Calculated properties

A substitutional niobium impurity at the silicon site in MgSiO3 post-perovskite (1 in 12) was studied in MGGAC, where its net spin moment of the cell equals 1.005 μB and its largest spin moment on one atom equals 0.739 μB. Within r2SCAN, Y2Pt2In3 (001) (C2/m) (13.6 Å film) is found to have a calculated band gap of 0.00 eV. Ca3Al2Si2 (010) (Immm) (11.1 Å film) was studied in CHGNet 0.3.0 (machine-learned potential), where its surface energy equals 0.57 J/m2. CrB-type YSi (001) (11.4 Å film) was studied in v2-sregTM, where its density of states within about 0.2 eV of the Fermi level equals 0.517 states/eV per atom.